DFT results

crystal, space group, theory, result
TbYO4, No. 8, DFT-r2SCAN, DOS effective mass md* of the conduction band 2.4 m0; effective conduction band density of states (300 K) 9.2e+19 cm^-3; gap to the next-higher conduction band 1.18 eV; hole eff. mass 1.6 m0; DOS effective mass m*_DOS (holes) 3.1 m0; valence-band effective DOS at 300 K 1.4e+20 cm^-3
Ga2BaSe4, No. 66, r²SCAN+rVV10, barium 5p occupation number per atom 6.0; centroid of the occupied Ba 5p PDOS (E_VBM = 0) -12.13 eV; gallium 4s occupation number per atom 1.0; centroid of the occupied Ga 4s PDOS (E_VBM = 0) -6.51 eV; gallium 4p occupation number per atom 1.7; selenium 4p occupation number per atom 4.7